[r²SCAN] hexagonal tantalum nitride (TaN) (P-62m), vacancy-mediated Mo diffusion, on the Ta sublattice, in a pair with one Ta vacancy: Bader charge of Mo (at the transition state) = 1.37 e, magnetic moment of Mo (at the transition state) = 0 μB, relaxation volume (at the transition state) = -2.0 Å³, shortest Mo-N distance (at the transition state) = 2.15 Å
[RPBE] B diffusion along the (11-24)[1-100] symmetric tilt grain boundary in hcp Ru (remark: the same calculation in r2SCAN missed its lab check): segregation energy from its most stable site in bulk Ru (negative if bound) = -2.11 eV